Within r2SCAN+rVV10, Na2CdGeSe4 (I-4, #82) is found to have a magnetic moment of 0.00 μB per atom. scheelite-type LuVO4 (I41/a) was studied in r2SCAN+U, where its magnetic moment equals 0.00 μB per atom. Cs7Rb2OTe (Cmcm, #63) was studied in DFT-r2SCAN (remark: the magnetic order is undecided), where its magnetic moment equals 0.09 μB per atom. Ba3Al6Ge2O16 (C2, #5) was studied in DFT-r2SCAN, where its magnetic moment equals 0.00 μB per atom.